DFT results

crystal & space group & system & functional & remark & result \\
\hline
monoclinic HfWZr$_2$Si$_4$ & Pm & - & DFT-PBE & - & N(E) within ~0.2 eV of E$_F$ 0.483 states/eV per atom \\
monoclinic MgGaTe$_2$I & P2/m & using the MgInTe$_2$I cell parameters & DFT-PBEsol & doubtful & N(E) within ~0.2 eV of E$_F$ 0.177 states/eV per atom \\
tetragonal W$_2$SiN & P4/mmm & - & DFT-PBE & - & N(E) within ~0.2 eV of E$_F$ 0.784 states/eV per atom; Fermi-surface average of v$_F$ 4.244 10⁵ m/s \\
ScGe & Cmcm & -0.5% biaxial strain in the (100) plane & BLYP & - & N(E) within ~0.2 eV of E$_F$ 0.522 states/eV per atom; Fermi-surface average of v$_F$ 4.148 10⁵ m/s \\
MnFePt2 & Pmmm & - & DFT-PBE & not the ground state; doubtful & N(E) within ~0.2 eV of E$_F$ 0.826 states/eV per atom \\
trigonal Ga$_3$N$_2$Sb & P3m1 & +2.25% (0001) biaxial strain & LDA+SOC & doubtful: the k-mesh, or the interpolation on it, may be too coarse & N(E) within ~0.2 eV of E$_F$ 0.190 states/eV per atom \\
orthorhombic BaCuO$_2$ (barium cuprate) & Cmcm & - & DFT-PBE & - & N(E) within ~0.2 eV of E$_F$ 0.171 states/eV per atom \\
PtBi & P63/mmc & on the lattice of PtSb & PBEsol+SOC & - & N(E) within ~0.2 eV of E$_F$ 0.435 states/eV per atom; Fermi-surface average of v$_F$ 8.261 10⁵ m/s \\
rhombohedral Pd$_4$GeSi$_3$ & R3 & - & DFT-PBEsol & - & N(E) within ~0.2 eV of E$_F$ 0.290 states/eV per atom \\
orthorhombic PdNiGe$_2$ & Pmn2$_1$ & - & DFT-PBE & - & N(E) within ~0.2 eV of E$_F$ 0.262 states/eV per atom \\
tetragonal MnFeO$_2$ & I4$_1$/amd & - & DFT-PBE & - & N(E) within ~0.2 eV of E$_F$ 0.703 states/eV per atom; DOS spin polarization near E$_F$ -45.74 %; largest on-site spin moment 4.136 μB \\
Heusler CrFe$_2$Al & - & - & DFT (LDA) & - & N(E) within ~0.2 eV of E$_F$ 1.388 states/eV per atom; Fermi-surface average of v$_F$ 1.331 10⁵ m/s; largest on-site spin moment 0.000 μB \\
LuNi$_2$ Laves phase & Fd$\bar{3}$m & uniaxial [001] strain of -0.8% & DFT-r2SCAN & - & N(E) within ~0.2 eV of E$_F$ 0.613 states/eV per atom \\
monoclinic Ni$_3$Sn$_2$Sb$_2$ & C2/m & +2% equibiaxial strain in (100), other strain components zero & optB88-vdW & - & N(E) within ~0.2 eV of E$_F$ 0.518 states/eV per atom; total energy per atom referenced to zero strain 9.652 meV/atom; mean biaxial stress (tension positive) 3.707 GPa \\
trigonal Co$_2$NiSi$_6$ & P$\bar{3}$m1 & [1$\bar{1}$00], [11$\bar{2}$0] shear strain component = +5.4% & DFT-r2SCAN & - & N(E) within ~0.2 eV of E$_F$ 0.223 states/eV per atom \\
monoclinic GaAl$_2$ & C2/c & at 8 GPa & RPBE & - & N(E) within ~0.2 eV of E$_F$ 0.361 states/eV per atom \\